amorphous InGaZnO4 of low density (5.53 g/cm³), In atom (with a share of the trapped electrons; neighbours O at 2.10, 2.20, 2.20 and 2.41 Å; nearest metal Zn at 2.58 Å; 4.55 Å from the defect) at interstitial H (charge -1; as a hydroxyl; nearest metals Zn at 2.4 Å, Zn at 2.5 Å, Zn at 2.7 Å, In at 3.2 Å and Ga at 3.3 Å) | r2SCAN (remark: such values missed their lab check, which had only other elements; a learned potential made the glass; it may ionize in a larger cell; metals trap two of the electrons, and in HSE06 such forms are almost never as stable as charge +1; includes a lasting rearrangement of the glass) | quadrupole coupling C_Q of ¹¹⁵In: -256 MHz | field-gradient asymmetry η: 0.83